Calculated properties

When the reaction 5 MoH2Cp2(g) + 3 SiHCl3(g) + 3 H2(g) → Mo5Si3(s) + 10 CpH(g) + 9 HCl(g) is calculated with CCSD(T) with measured sublimation enthalpies and rev-vdW-DF2's formation energy of the solid, the ΔH(298 K) of reaction is 3.00 eV. We ran CCSD(T) with measured sublimation enthalpies and rev-vdW-DF2's formation energy of the solid on the net deposition reaction 5 Ti(CH3)Cl3(gas) + 3 SiCl4(gas) + 16 H2(gas) = Ti5Si3(solid) + 5 CH4(gas) + 27 HCl(gas) and found that its ΔH(298 K) of reaction is 15.28 eV. When the reaction 13 Al(CH3CH(CH2)CH3)3(g) + 9 Cu(P(CH3)3)Cp(g) → Cu9Al4(s) + 9 Al(CH3CH(CH2)CH3)2Cp(g) + 21 CH3C(CH2)CH3(g) + 9 P(CH3)3(g) + 21/2 H2(g) is calculated with ωB97M(2) with measured sublimation enthalpies and rev-vdW-DF2's formation energy of the solid (remark: the same calculation in ωB97M-V missed its lab check), the ΔH(298 K) of reaction is 10.99 eV. We ran ωB97M(2) with measured sublimation enthalpies on the reaction Ir(C2H4)2(acac)(g) + 7 O3(g) → Ir(s) + 9 CO(g) + 15/2 H2(g) + 7 O2(g) (acac: acetylacetonate) (remark: the same calculation in ωB97M-V missed its lab check) and found that its ΔH(298 K) of reaction is -19.80 eV. When the reaction Ru(EtCp)(dmpd)(g) + 38/3 O3(g) → Ru(s) + 14 CO2(g) + 10 H2O(g) (dmpd: 2,4-dimethylpentadienyl) is calculated with CCSD(T) with measured sublimation enthalpies, the ΔH(298 K) of reaction is -102.84 eV. We ran ωB97M-V with measured sublimation enthalpies on the reaction NiCp2(g) + 20 H2O(g) → Ni(s) + 10 CO2(g) + 25 H2(g) (remark: this method missed its lab check) and found that its ΔH(298 K) of reaction is 6.41 eV. When the reaction Cu(hfac)(vtms)(g) + 1/2 HCOOH(g) → Cu(s) + Hhfac(g) + vtms(g) + 1/2 CO2(g) (Hhfac: hexafluoroacetylacetone (enol), hfac: hexafluoroacetylacetonate, vtms: vinyltrimethylsilane, SiC5H12) is calculated with CCSD(T) with measured sublimation enthalpies, the ΔH(298 K) of reaction is 0.36 eV.